Calculated properties

| Formula | Space group | Case | Theory | Average outward displacement of the defect's nearest neighbors [Å] | Maximum host-atom displacement Δr_max [Å] |
|---|---|---|---|---|---|
| CaGe2O5 | P-1 | neutral O vacancy (site 2 of 5), 32-atom cell | PBE | -0.016 | 0.264 |
| ScCuS2 | P3m1 | neutral Cu vacancy, 36-atom cell | PBE | 0.016 | 0.053 |
| tetragonal Ca4PBiO | I4mm, no. 107 | neutral P vacancy defect (VP), 35-atom supercell | PBE | 0.053 | 0.241 |
| stannite-type Cu2FeSnSe4 | - | neutral Sn vacancy defect (VSn), 32-atom supercell | r2SCAN | -0.072 | 0.118 |
| hexagonal BaBe3O4 | P-62c, no. 190 | neutral Be vacancy defect (VBe) (3-fold site), 64-atom supercell | PBE | 0.219 | 0.219 |
| Cd6SSe5 | Cm | neutral Cd vacancy (site 4 of 6), 24-atom cell | r2SCAN | -0.069 | 0.117 |
| tetragonal Mg2GaVP4 | I-4, no. 82 | neutral Ga vacancy defect (Va(Ga)), 32-atom supercell | PBEsol | -0.672 | 1.440 |
| trigonal Ga2NAs | P3m1, no. 156 | neutral As vacancy defect (VAs), 36-atom supercell | PBEsol | -0.404 | 0.452 |
| trigonal Cd3SSeTe | P3m1, no. 156 | neutral Cd vacancy defect (VCd) (next to 1 S and 3 Te), 24-atom supercell | PBE | -0.278 | 0.330 |
| TiSi2C3 | I-4m2 | neutral Ti vacancy, 54-atom cell | PBE | 0.132 | 0.151 |
| tetragonal Mg7La | P4/mmm, no. 123 | neutral Mg vacancy defect (VMg) (site 3 of 4), (001)-oriented, in-plane biaxial strain of +2%, supercell size 64 atoms | PBEsol | -0.261 | 0.261 |
| orthorhombic WTiO4 | Pnc2, no. 30 | neutral W vacancy defect (VW), 24-atom supercell | PBEsol | 0.175 | 0.298 |
| trigonal TaMoSSe3 | P3m1, no. 156 | neutral Se vacancy defect (VSe) (site 1 of 3), 24-atom supercell | PBE+D3(BJ) | -0.042 | 0.045 |
| HfGeTe4 | Cmc21 | neutral Ge vacancy, 36-atom cell | PBE+D3(BJ) | -0.098 | 0.202 |
| GeSi2 | C2/m | neutral Si vacancy (site 2 of 4), 36-atom cell | PBE | -0.221 | 0.294 |
| HfZr4C2N3 | Cm | neutral Zr vacancy (site 3 of 4), 30-atom cell | PBE | 0.114 | 0.128 |